Calculations on InC in P63/mmc with WC yield a N(E) within ~0.2 eV of EF of 0.445 states/eV per atom and a mean carrier speed at the Fermi energy of 6.122 10⁵ m/s.

Calculations on the (0 0 1) face of CoNiAl2 intermetallic in P21, no. 4 (18.3 Å thick) with DFT-PBEsol yield a N(E) within ~0.2 eV of EF of 0.717 states/eV per atom.

Calculations on the (111) surface of δ-TiH2 in Fm-3m (10.2 Å film) with DFT-PBEsol yield a N(E) within ~0.2 eV of EF of 0.752 states/eV per atom.

Calculations on the (0 1 0) face of palladium nickel silicide (PdNiSi2) in Pmn21, no. 31 (10.7 Å thick) with DFT (LDA) yield a N(E) within ~0.2 eV of EF of 0.339 states/eV per atom.

Calculations on the (1 0 0) face of titanium niobium oxide (TiNbO4) in I-4m2, no. 119 (7.8 Å thick) with DFT-PBEsol yield a N(E) within ~0.2 eV of EF of 0.193 states/eV per atom.

Calculations on the (0001) surface of AuInSn in R-3m (22.9 Å film) with DFT-PBEsol yield a N(E) within ~0.2 eV of EF of 0.401 states/eV per atom.

Calculations on the (10-10) surface of NiAs-type SnCu in P63/mmc (14.3 Å film) with DFT (LDA) (remark: doubtful) yield a N(E) within ~0.2 eV of EF of 0.352 states/eV per atom.

Calculations on the (1 1 1) face of L12 PtFe3 (8.5 Å thick) with DFT-PBEsol yield a N(E) within ~0.2 eV of EF of 1.214 states/eV per atom and a highest spin moment of any atom of 2.779 μ_B.

With DFT-r2SCAN, we obtain for the (010) surface of Nb2WCN2 in Amm2 (8.8 Å film) a N(E) within ~0.2 eV of EF of 0.432 states/eV per atom.

With rev-vdW-DF2, we obtain for Ni2P2As3F3 in Cm, no. 8 (remark: doubtful) a N(E) within ~0.2 eV of EF of 0.246 states/eV per atom.

With DFT-r2SCAN, we obtain for the (0 1 0) face of iridium platinum silicide (IrPtSi2) in P21/m, no. 11 (8.9 Å thick) a N(E) within ~0.2 eV of EF of 0.397 states/eV per atom.

With RPBE, we obtain for the (11-20) face of HfGa intermetallic in P-6m2, no. 187 (10.9 Å thick) a N(E) within ~0.2 eV of EF of 0.790 states/eV per atom.

Calculations on NiCu2Al3 intermetallic in P-3m1, no. 164 with DFT-PBEsol yield a N(E) within ~0.2 eV of EF of 0.207 states/eV per atom, a VRH shear modulus G of 58.17 GPa, a Young's modulus E in the Hill approximation of 153.8 GPa, an elastic stiffness c11 of 259.2 GPa, an elastic stiffness c12 of 100.9 GPa and an elastic stiffness c13 of 71.54 GPa.

With DFT-r2SCAN, we obtain for the (0 0 1) face of PdAu2 intermetallic in I4/mmm, no. 139 (6.0 Å thick) (remark: doubtful: the k-mesh, or the interpolation on it, may be too coarse) a N(E) within ~0.2 eV of EF of 0.396 states/eV per atom.

With DFT (LDA), we obtain for the (1 1 0) face of B2 CuPd in Pm-3m, no. 221 (12.8 Å thick) (remark: doubtful) a N(E) within ~0.2 eV of EF of 0.753 states/eV per atom.

Calculations on a (100) surface slab of ordered W0.5Mo0.5Si2 (~8 Å thick ({001} of the parent tetragonal lattice), outermost Si replaced by As) with AM05 yield a N(E) within ~0.2 eV of EF of 0.704 states/eV per atom.